First-principles data

Within HSE06 + spin-orbit coupling, the junction between InAsSb (Sb fraction 0.0625) and AlAsSb (Sb fraction 0.875), strained to GaSb (001) is found to have an electron barrier from the first layer into the second of 1.37 eV, a hole barrier from the first layer into the second of -0.0681 eV, a theoretical first layer's gap of 0.208 eV and a theoretical second layer's gap of 1.51 eV.
Cu(100) [Fm-3m]/SrTiO₃(100) [Pm-3m] was studied in r2SCAN+rVV10 (remark: this method failed a lab check: work of separation), where its work of separation equals 1.35 J/m².
KMgF₃(100) [Pm-3m]/K₂MgH₄(001) [I4/mmm], coincidence cell 2 was studied in r2SCAN+rVV10, where its work of separation equals 0.317 J/m², its shortest distance across equals 2.04 Å and its interface dipole equals 0.587 eV.
Within r2SCAN+rVV10, monolayer PtS2 on Au(110) is found to have a unrelaxed work of separation of 0.882 J/m², a spacing of 2.34 Å, a work function of the contact of 5.08 eV and a change of vacuum level on adding the sheet of 0.000320 eV.
VB₂(10-12) [P6/mmm]/Li₃Sb(100) [Fm-3m], coincidence cell 3 was studied in r2SCAN+rVV10, where its shortest distance across equals 2.17 Å and its interface dipole equals 1.58 eV.
ZnSe(110) [F-43m]/NaHoS₂(10-14) [R-3m], coincidence cell 2 was studied in r2SCAN+rVV10, where its work of separation equals 0.538 J/m², its shortest distance across equals 2.43 Å and its interface dipole equals 1.12 eV.
tetragonal HfTa₂B₂ (space group P4/mbm) (partner: Cu(111)) was studied in r2SCAN+rVV10, where its work of adhesion to Cu(111) by r2SCAN+rVV10 equals 3.48 J/m², its wetting ratio with Cu(111) by r2SCAN+rVV10 equals 0.94 and its energy of the interface with Cu(111) by r2SCAN+rVV10 equals 1.33 J/m².
the MgCl₂(0001) [P-3m1]/Nb₂Se₉(010) [P-1] interface was studied in r2SCAN+rVV10 with HSE06 band edges, where its valence offset (film less substrate) equals -3.18 eV and its conduction offset (film less substrate) equals 2.33 eV.
Within r2SCAN+rVV10, Zr₃Te(100) [I-4]/BeSe(100) [F-43m] is found to have a shortest distance across of 2.52 Å and an interface dipole of -1.07 eV.
Within r2SCAN+rVV10, TaB₂(10-12) [P6/mmm]/CaS(100) [Fm-3m] (remark: this method failed a lab check: work of separation) is found to have a work of separation of 1.30 J/m².
the MgF₂(100) [P4₂/mnm]/GdTaO₄(010) [P2/c] interface was studied in r2SCAN+rVV10 with HSE06 band edges (remark: 4f levels left out), where its valence offset (film less substrate) equals -2.17 eV and its conduction offset (film less substrate) equals 1.85 eV.
Within r2SCAN, hexagonal Hf₆BTe₂ (space group P-62m) is found to have a magnetic moment of 0.0 μB per atom.
Within r2SCAN+rVV10 with HSE06 band edges, the ScAl₃N₄(010) [Cm] [wurtzite (11-20)]/CaCO₃(10-11) [R-3c] interface is found to have a valence offset (film less substrate) of 1.35 eV and a conduction offset (film less substrate) of -0.747 eV.
Within r2SCAN+rVV10 with HSE06 band edges, Ta₂Ni(110) [I4/mcm] on a ZnF₂(101) [P4₂/mnm] substrate (remark: this method failed a lab check: a barrier's change between two metals on one substrate) is found to have an electron barrier of 1.27 eV and a hole barrier of 4.88 eV.
F-43m SiGe(110) on Fd-3m Ge(110) was studied in r2SCAN+rVV10 with HSE06 band edges, where its valence offset (film less substrate) equals -0.454 eV and its conduction offset (film less substrate) equals -0.116 eV.
Within r2SCAN+rVV10 with HSE06 band edges, Fm-3m PbS(100) on Fm-3m LiI(100) is found to have a valence offset (film less substrate) of 0.948 eV and a conduction offset (film less substrate) of -3.57 eV.
TiAl₃(112) [I4/mmm] on a GaN(10-10) [P6₃mc] substrate, coincidence cell 2 was studied in r2SCAN+rVV10 with HSE06 band edges (remark: this method failed a lab check: a barrier's change between two metals on one substrate), where its electron barrier equals 0.878 eV and its hole barrier equals 2.32 eV.
Within r2SCAN, ErSi (space group Cmcm) is found to have an energy given off on taking up solid Al of 0.29 eV per Al atom and a mass that the first step takes up as Al of 4.6 %.
Within r2SCAN, hexagonal Ta₂Ni₃Zn (space group P6₃/mmc) (remark: the magnetic order is undecided) is found to have a magnetic moment of 0.3 μB per atom.
Within r2SCAN+rVV10 with HSE06 band edges, Fm-3m Au(100) on Pnma TlF3(010) (remark: this method failed a lab check: a barrier's change between two metals on one substrate) is found to have an electron barrier of -0.578 eV and a hole barrier of 3.82 eV.
Within r2SCAN+rVV10 with HSE06 band edges, the V(110)/baddeleyite-type ZrO₂(111) interface is found to have an electron barrier of 0.955 eV.
the junction between In₀.₄₃₇₅Ga₀.₅₆₂₅As₀.₄₃₇₅Sb₀.₅₆₂₅ and AlGaSb (Al fraction 0.6875), strained to InAs (001) was studied in HSE06 + spin-orbit coupling, where its electron barrier from the first layer into the second equals 0.911 eV, its hole barrier from the first layer into the second equals 0.0804 eV, its theoretical first layer's gap equals 0.307 eV and its theoretical second layer's gap equals 1.30 eV.
Within r2SCAN+rVV10 with HSE06 band edges, Fm-3m BaO(100) on Cmcm InVO4(011) is found to have a valence offset (film less substrate) of 3.10 eV and a conduction offset (film less substrate) of 1.68 eV.
alpha-Ga₂O₃ was studied in r2SCAN, where its density equals 6.46 g/cm³, its energy above competing phases equals 18 meV/atom and its cohesive energy equals 4.91 eV/atom. Experimentally, it has a density of 6.4762 g/cm³ (α (corundum), 297 K, X-ray density). Experimentally, Ga2O3 (β, monoclinic, C2/m) has a cohesive energy of 4.9031 eV per atom (0 K).